Formula  Space group  Functional  c$_{v}$ at 298 K [J/g·K]
CdZn$_{3}$O$_{4}$  Pmn2$_{1}$, no. 31  r²SCAN  0.436
C$_{7}$H$_{7}$NO$_{6}$Zn  C2/c, no. 15  r2SCAN+rVV10  0.912
Lu(OH)$_{2}$Cl  P2$_{1}$/m, no. 11  r2SCAN+rVV10  0.401
HfO2  Pmn21  r²SCAN  0.268
NiIrF$_{6}$  R$\bar{3}$, no. 148  r2SCAN+U  0.448
CuMgAs$_{2}$O$_{7}$  P2$_{1}$/c, no. 14  r²SCAN  0.567
Y2O2Se  P-3m1  r²SCAN  0.370
Sr$_{2}$SnS$_{4}$  Ama2, no. 40  r2SCAN+rVV10  0.383